DFT results

According to DD-r2SCANH with spin-orbit coupling, NbTaBaO6 [P3] has an excess of the smallest direct bandgap over the fundamental bandgap at the DD-r2SCANH level of 0.04 eV.
At the DD-r2SCANH with spin-orbit coupling level, CaGa2AlON3 [P3m1] shows an excess of the smallest direct bandgap over the fundamental bandgap at the DD-r2SCANH level of 0.00 eV.
According to DD-r2SCANH with spin-orbit coupling, Ag2KSbS4 [I-42m] has an excess of the smallest direct bandgap over the fundamental bandgap at the DD-r2SCANH level of 0.82 eV.
According to DD-r2SCANH with spin-orbit coupling, Cs2MgTe2 [Cmc21] has an excess of the smallest direct bandgap over the fundamental bandgap at the DD-r2SCANH level of 0.00 eV.
At the DD-r2SCANH with spin-orbit coupling level, InCdLiP2 [P-4m2] shows an excess of the smallest direct bandgap over the fundamental bandgap at the DD-r2SCANH level of 0.00 eV.
According to DD-r2SCANH with spin-orbit coupling, weissbergite (TlSbS2) has an excess of the smallest direct bandgap over the fundamental bandgap at the DD-r2SCANH level of 0.01 eV.
According to DD-r2SCANH with spin-orbit coupling, trirutile-type Ta2MgO6 has an excess of the smallest direct bandgap over the fundamental bandgap at the DD-r2SCANH level of 0.04 eV.
At the DD-r2SCANH with spin-orbit coupling level, GaNaTe2 [Cmc21] shows an excess of the smallest direct bandgap over the fundamental bandgap at the DD-r2SCANH level of 0.00 eV.